Calculated properties

RuIr3 [P4/mmm, No. 123] | optB86b-vdW | density of states N(E) averaged over approximately EF ± 0.4 eV 0.928 states/eV per atom